| Crystal | Space group | Case | Theory | Result |
|---|---|---|---|---|
| TaMo5 | Cmmm | +2% biaxial strain in the (001) plane, other dimensions held | r2SCAN+SOC | N(E) within ~0.2 eV of EF 0.488 states/eV per atom; energy relative to the unstrained structure 22.68 meV/atom; mean in-plane stress σ∥ (positive = tensile) 10.76 GPa |
| Co3Ni | Pm-3m | - | DFT (r2SCAN) | N(E) within ~0.2 eV of EF 0.756 states/eV per atom; average Fermi velocity 3.805 10⁵ m/s; spin polarisation in the vicinity of the Fermi level -66.69 %; maximum local spin moment 1.966 μ_B |